DFT results

Ga2CrTe4 (space group P-3m1); r²SCAN+rVV10; shear modulus G 13.3 GPa; Young's modulus 35.2 GPa; universal elastic anisotropy (A_U) 1.7
InVTi₂ (space group P4/mmm); r²SCAN; shear modulus G 58.3 GPa; Young's modulus 149 GPa; Poisson's ratio (μ) 0.28; universal elastic anisotropy (A_U) 1.1
La2MnGe4 (space group Amm2); r²SCAN; shear modulus G 42.3 GPa; Young's modulus 106 GPa; Poisson's ratio (μ) 0.25; universal elastic anisotropy (A_U) 0.34; K/G 1.66
Mg7Rh2Sn2 (space group Immm); r²SCAN; shear modulus G 24.0 GPa; Young's modulus 64.0 GPa; universal elastic anisotropy (A_U) 1.8
Y₅S₄ (space group R-3m); r²SCAN; shear modulus G 35.4 GPa; Young's modulus 93.0 GPa; Poisson's ratio (μ) 0.32; universal elastic anisotropy (A_U) 0.08
cubic perovskite VPbO₃; r²SCAN+U; shear modulus G 78.4 GPa; Young's modulus 208 GPa; universal elastic anisotropy (A_U) 0.55
V12Si3P (space group Pmmm); r²SCAN; shear modulus G 95.1 GPa; Young's modulus 248 GPa; Poisson's ratio (μ) 0.30; universal elastic anisotropy (A_U) 0.05
RhNi₄Ca₂Sb₃ (space group P-4m2); r²SCAN; shear modulus G 20.7 GPa; Young's modulus 58.1 GPa; universal elastic anisotropy (A_U) 1.5